## Os/a-SiO₂ gate stack
r²SCAN results
remark: a learned potential made the glass
effective work function: 4.63 eV
vacuum work function of the separated metal slab: 4.88 eV
work of adhesion W_ad for rigid separation: 0.845 J m-2

## Al3Pb on amorphous Al2O3
r²SCAN results
remark: a learned potential made the glass; this method failed a lab check: effective work function on HfO₂
effective work function: 3.64 eV

## Zn₃Sn/a-HfSiO₄ gate stack
r²SCAN results
remark: a learned potential made the glass; this method failed a lab check: effective work function on HfO₂
effective work function: 4.33 eV

## AlSi3 on amorphous Al2O3
r²SCAN results
remark: a learned potential made the glass; this method failed a lab check: effective work function on HfO₂
effective work function: 3.81 eV

## Mo₃Lu/a-HfO₂ gate stack
r²SCAN results
remark: a learned potential made the glass; this method failed a lab check: effective work function on HfO₂
effective work function: 3.50 eV

## Ni3Zr on amorphous Al2O3
r²SCAN results
remark: a learned potential made the glass; this method failed a lab check: effective work function on HfO₂
effective work function: 4.10 eV

## TaSi₃/a-Al₂O₃ gate stack
r²SCAN results
remark: a learned potential made the glass; this method failed a lab check: effective work function on HfO₂
effective work function: 4.15 eV

## IrRe/a-Al₂O₃ gate stack
r²SCAN results
remark: a learned potential made the glass; this method failed a lab check: effective work function on HfO₂
effective work function: 4.77 eV

## Ga₃Pt/a-Al₂O₃ gate stack
r²SCAN results
remark: a learned potential made the glass; this method failed a lab check: effective work function on HfO₂
effective work function: 3.90 eV

## Ru3Lu on amorphous HfO2
r²SCAN results
remark: a learned potential made the glass; this method failed a lab check: effective work function on HfO₂
effective work function: 3.81 eV

## Ru₃Be/a-SiO₂ gate stack
r²SCAN results
remark: a learned potential made the glass
effective work function: 4.38 eV
vacuum work function of the separated metal slab: 4.58 eV
work of adhesion W_ad for rigid separation: 1.38 J m-2

## Hf₃Zn/a-SiO₂ gate stack
r²SCAN results
remark: a learned potential made the glass
effective work function: 3.78 eV
vacuum work function of the separated metal slab: 3.69 eV
work of adhesion W_ad for rigid separation: 2.02 J m-2

## Cr/a-ZrO₂ gate stack
r²SCAN results
remark: a learned potential made the glass; this method failed a lab check: effective work function on HfO₂
effective work function: 4.08 eV

## HfPd/a-HfO₂ gate stack
r²SCAN results
remark: a learned potential made the glass; this method failed a lab check: effective work function on HfO₂
effective work function: 3.55 eV

## Cu₃Mg/a-ZrO₂ gate stack
r²SCAN results
remark: a learned potential made the glass; this method failed a lab check: effective work function on HfO₂
effective work function: 3.59 eV

## TaTc/a-ZrO₂ gate stack
r²SCAN results
remark: a learned potential made the glass; this method failed a lab check: effective work function on HfO₂
effective work function: 4.01 eV